amorphous Al2O3 with 7.2 OH per nm², reaction O-H* + Ru(EtCp)2 → O-Ru(EtCp)* + EtCpH (Ru(EtCp)2 = bis(ethylcyclopentadienyl)ruthenium) at a full inhibitor layer of bis(dimethylamino)dimethylsilane (bound by SiMe2(NMe2)2 + H* → SiC4H12N* + C2H7N; 1.8 per nm²), 1.11 nm² cell, gas at 10 Pa; transition-state theory on HSE06-D3(BJ)//r2SCAN+rVV10 (remark: not checked against measurements; one patch of a glass that a learned potential made; the slab has a lower form; with estimated vibrations); Arrhenius activation energy of the reaction from the adsorbed state (250 °C): 3.71 eV; log10 of the rate constant of the reaction from the adsorbed state in s⁻¹ (250 °C): -23.8; log10 of the reverse rate constant in s⁻¹ (250 °C): 10.4; log10 of the reaction probability per collision (250 °C): -35.8
TiN(111) slab with NH groups filling all the positions that would continue the N sublattice, reaction N-H* + SiMe3(NMe2) → N-SiMe3* + HNMe2 (SiMe3(NMe2) = (dimethylamino)trimethylsilane), 0.93 nm² cell, gas at 10 Pa; transition-state theory on rev-vdW-DF2//r2SCAN+rVV10 (remark: this method missed its lab check on sticking probabilities); Arrhenius activation energy of the reaction from the adsorbed state (250 °C): 2.56 eV; log10 of the rate constant of the reaction from the adsorbed state in s⁻¹ (250 °C): -15.4; log10 of the reverse rate constant in s⁻¹ (250 °C): -15.1; log10 of the reaction probability per collision (250 °C): -28.5